Calculated properties

r2SCAN+rVV10 run on Al1 Ga11 O18 [Cm] finished: ΔH_f = -2.24 eV per atom